At the r2SCAN meta-GGA level, TiSnS₄ (titanium tin sulfide) (space group P222₁, #17) (m/n superlattice, m = 2, n = 2) shows a mean distance from Ti to its 4 nearest neighbours of 2.275 Å.
According to PBEsol+DMFT, TiNbIr2SiGe (space group P3m1) (1 + 1 superlattice) has a largest lasting moment of a d shell in the paramagnet of 0.121 μB, a largest instantaneous moment of a d shell of 1.730 μB and a mass enhancement of the quasiparticles of 1.090.
At the rMS-RPBEl level, the Mg-Ru-Cu-Ag compound Mg₄Ru₂CuAg (space group P4/mmm, #123) (m/n superlattice, m = 1, n = 1) shows a density of states within about 0.4 eV of the Fermi level of 0.475 states/eV per atom.
According to PET-OMat-S (machine-learned potential), HfNiAuSi₂ (hafnium nickel gold silicide) (space group I4̄m2, #119) has a bulk modulus of 156 GPa.
At the DFT (PBEsol) level, the Ti-Nb-Al compound TiNbAl₂ (space group P4/mmm, #123) (m/n superlattice, m = 3, n = 3) shows a formation energy of -0.4 eV per atom.
According to HSE06 hybrid DFT, SnZnTeSe (space group P3m1) has a calculated band gap of 0.9 eV.
At the r2SCAN meta-GGA level, Hg₅ZnSe₂Te₄ (space group P3m1, #156) shows a density of 7.430 g/cm³, a mean distance to the nearest neighbour of 2.706 Å, a lattice constant a of 4.506 Å, a lattice constant c of 22.08 Å and a mean distance from Se to its nearest neighbour of 2.555 Å.
At the rMS-RPBEl level, rock-salt NbC (space group Fm3̄m, #225) shows a formation energy of -0.6 eV per atom. Experiment gives it a formation enthalpy of -134.9 kJ/mol, or -0.6991 eV/atom (298 K).